rev-vdW-DF2 gives the heterogeneous reaction Pt(PF₃)₄(gas) + 2 O₂(gas) → Pt(solid) + 4 POF₃(gas) (remark: this method missed its lab check, putting depositions too far uphill) an electronic reaction energy ΔEr of -9.42 eV, a Gibbs reaction energy at 200 °C, all gases at 1 bar each of -9.89 eV, a Gibbs reaction energy at 300 °C, all gases at 1 bar each of -9.99 eV and a Gibbs reaction energy at 400 °C, all gases at 1 bar each of -10.08 eV.
RPBE//rev-vdW-DF2 gives the reaction 4 W(s) + Zn(C2H5)2(g) → 4 WC(s) + Zn(s) + 5 H2(g) (remark: this method missed its lab check, putting depositions too far uphill) an electronic reaction energy ΔEr of 0.39 eV, a Gibbs reaction energy at 200 °C, all gases at 1 bar each of -2.46 eV, a Gibbs reaction energy at 300 °C, all gases at 1 bar each of -2.83 eV and a Gibbs reaction energy at 400 °C, all gases at 1 bar each of -3.22 eV.
r2SCAN+rVV10//rev-vdW-DF2 gives the reaction Zr(CH3O)(MeCp)2(CH3)(g) + 5/2 [AlI3]2(g) + 9/2 H2(g) → ZrAl3(s) + Al(MeCp)(g) + Al(CH3)I2(g) + cyclo[C(CH2)CHCHCHCH](g) + CO(g) + 13 HI(g) (remark: this method missed its lab check, putting depositions too far uphill) an electronic reaction energy ΔEr of 21.11 eV, a Gibbs reaction energy at 200 °C, all gases at 1 bar each of 13.60 eV, a Gibbs reaction energy at 300 °C, all gases at 1 bar each of 12.25 eV and a Gibbs reaction energy at 400 °C, all gases at 1 bar each of 10.92 eV.
r2SCAN+rVV10//rev-vdW-DF2 predicts that the reaction Ir(hfac)(CO)2(g) + CH3OH(g) + 7/2 O2(g) → Ir(s) + 3 CF2O(g) + 3 CO2(g) + 2 CO(g) + 3/2 H2(g) + H2O(g) (hfac: hexafluoroacetylacetonate) (remark: this method missed its lab check, putting depositions too far uphill) has an electronic reaction energy ΔEr of -12.07 eV, a Gibbs reaction energy at 200 °C, all gases at 1 bar each of -15.96 eV, a Gibbs reaction energy at 300 °C, all gases at 1 bar each of -16.68 eV and a Gibbs reaction energy at 400 °C, all gases at 1 bar each of -17.39 eV.
r2SCAN+rVV10//rev-vdW-DF2 predicts that the reaction WOCl4(g) + 3/2 chd(g) → W(s) + 4/3 C6H6(g) + CO(g) + 4 HCl(g) (chd: 1,3-cyclohexadiene) (remark: this method missed its lab check, putting depositions too far uphill) has an electronic reaction energy ΔEr of 2.88 eV, a Gibbs reaction energy at 200 °C, all gases at 1 bar each of -0.04 eV, a Gibbs reaction energy at 300 °C, all gases at 1 bar each of -0.56 eV and a Gibbs reaction energy at 400 °C, all gases at 1 bar each of -1.08 eV.
rev-vdW-DF2 predicts that the reaction Sc(MeCp)3(g) + Si2Cl6(g) → ScSi(s) + 1/2 MeCpH(g) + 5/2 cyclo[C(CH2)CHCHCHCH](g) + SiCl4(g) + 2 HCl(g) (MeCpH: 1-methylcyclopentadiene) (remark: this method missed its lab check, putting depositions too far uphill) has an electronic reaction energy ΔEr of 6.29 eV, a Gibbs reaction energy at 200 °C, all gases at 1 bar each of 3.08 eV, a Gibbs reaction energy at 300 °C, all gases at 1 bar each of 2.51 eV and a Gibbs reaction energy at 400 °C, all gases at 1 bar each of 1.93 eV.
RPBE//rev-vdW-DF2 predicts that the reaction Zr(N(CH3)2)3Cp(g) + 2/3 Si3H8(g) → ZrSi2(s) + 3 CH3NCH2(g) + 5/2 C2H4(g) + 5/3 H2(g) (remark: this method missed its lab check, putting depositions too far uphill) has an electronic reaction energy ΔEr of 2.58 eV, a Gibbs reaction energy at 200 °C, all gases at 1 bar each of -1.38 eV, a Gibbs reaction energy at 300 °C, all gases at 1 bar each of -2.15 eV and a Gibbs reaction energy at 400 °C, all gases at 1 bar each of -2.91 eV.
RPBE//rev-vdW-DF2 predicts that the reaction Rh(MeCp)(chd)(g) + 6 NH3(g) → Rh(s) + C6H6(g) + 6 HCN(g) + 21/2 H2(g) (chd: 1,3-cyclohexadiene) (remark: this method missed its lab check, putting depositions too far uphill) has an electronic reaction energy ΔEr of 11.61 eV, a Gibbs reaction energy at 200 °C, all gases at 1 bar each of 2.46 eV, a Gibbs reaction energy at 300 °C, all gases at 1 bar each of 1.05 eV and a Gibbs reaction energy at 400 °C, all gases at 1 bar each of -0.38 eV.
optB88-vdW//rev-vdW-DF2 gives the conversion of TiI₄(g) + 6 SiH₃Cl(g) into TiSi₂(s) + SiI₄(g) + 3 SiH₂Cl₂(g) + 6 H₂(g) (remark: this method missed its lab check, putting depositions too far uphill) an electronic reaction energy ΔEr of 0.10 eV, a Gibbs reaction energy at 200 °C, all gases at 1 bar each of -1.27 eV, a Gibbs reaction energy at 300 °C, all gases at 1 bar each of -1.52 eV and a Gibbs reaction energy at 400 °C, all gases at 1 bar each of -1.78 eV.
rev-vdW-DF2 gives the conversion of 5 gaseous Ti(CH₃CH(CH₃)O)4 and 6 gaseous SiH₃Cl into solid Ti₅Si₃, 20 gaseous CH₃C(CH₃)O, 3 gaseous SiH₂Cl₂ and 16 gaseous H₂ (remark: this method missed its lab check, putting depositions too far uphill) an electronic reaction energy ΔEr of 29.09 eV, a Gibbs reaction energy at 200 °C, all gases at 1 bar each of 5.37 eV, a Gibbs reaction energy at 300 °C, all gases at 1 bar each of 1.19 eV and a Gibbs reaction energy at 400 °C, all gases at 1 bar each of -2.99 eV.
optB88-vdW//rev-vdW-DF2 predicts that the reaction Ru(dmpd)2(g) + 3 HCHO(g) → Ru(s) + 2 CH3CCH(g) + 4 C2H2(g) + 3 CO(g) + 6 H2(g) (dmpd: 2,4-dimethylpentadienyl) (remark: this method missed its lab check, putting depositions too far uphill) has an electronic reaction energy ΔEr of 14.41 eV, a Gibbs reaction energy at 200 °C, all gases at 1 bar each of 4.86 eV, a Gibbs reaction energy at 300 °C, all gases at 1 bar each of 3.21 eV and a Gibbs reaction energy at 400 °C, all gases at 1 bar each of 1.55 eV.
RPBE//rev-vdW-DF2 predicts that the gas–solid reaction 1 MoI₄(g) + 10/3 SiH₃CH₃(g) → 1 MoSi₂(s) + 4/3 SiI₃CH₃(g) + 4 H₂(g) + 2 CH₄(g) (remark: this method missed its lab check, putting depositions too far uphill) has an electronic reaction energy ΔEr of -3.46 eV, a Gibbs reaction energy at 200 °C, all gases at 1 bar each of -4.63 eV, a Gibbs reaction energy at 300 °C, all gases at 1 bar each of -4.86 eV and a Gibbs reaction energy at 400 °C, all gases at 1 bar each of -5.11 eV.
rev-vdW-DF2 predicts that the reaction Nb(CH3O)5(g) + 2 SiH2I2(g) → NbSi2(s) + 5 HCHO(g) + 5/2 H2(g) + 4 HI(g) (remark: this method missed its lab check, putting depositions too far uphill) has an electronic reaction energy ΔEr of 9.80 eV, a Gibbs reaction energy at 200 °C, all gases at 1 bar each of 3.39 eV, a Gibbs reaction energy at 300 °C, all gases at 1 bar each of 2.30 eV and a Gibbs reaction energy at 400 °C, all gases at 1 bar each of 1.20 eV.
rev-vdW-DF2 gives the reaction 3 MoO2Br2(g) + 4 N2H4(g) → Mo(s) + 2 MoOBr3(g) + 4 H2(g) + 4 N2(g) + 4 H2O(g) (remark: this method missed its lab check, putting depositions too far uphill) an electronic reaction energy ΔEr of -0.32 eV, a Gibbs reaction energy at 200 °C, all gases at 1 bar each of -6.16 eV, a Gibbs reaction energy at 300 °C, all gases at 1 bar each of -7.13 eV and a Gibbs reaction energy at 400 °C, all gases at 1 bar each of -8.11 eV.
optB88-vdW//rev-vdW-DF2 gives the reaction CoCp(CO)2(g) + 2 Al(C2H5)3(g) → CoAl(s) + AlCp(g) + 4 C2H4(g) + 2 C2H6(g) + 2 CO(g) + H2(g) (remark: this method missed its lab check, putting depositions too far uphill) an electronic reaction energy ΔEr of 3.35 eV, a Gibbs reaction energy at 200 °C, all gases at 1 bar each of -1.45 eV, a Gibbs reaction energy at 300 °C, all gases at 1 bar each of -2.35 eV and a Gibbs reaction energy at 400 °C, all gases at 1 bar each of -3.22 eV.
optB88-vdW//rev-vdW-DF2 predicts that the reaction Co(acac)2(g) → Co(s) + 3 C2H4(g) + 4 CO(g) + H2(g) (acac: acetylacetonate) (remark: this method missed its lab check, putting depositions too far uphill) has an electronic reaction energy ΔEr of 6.52 eV, a Gibbs reaction energy at 200 °C, all gases at 1 bar each of 0.59 eV, a Gibbs reaction energy at 300 °C, all gases at 1 bar each of -0.49 eV and a Gibbs reaction energy at 400 °C, all gases at 1 bar each of -1.56 eV.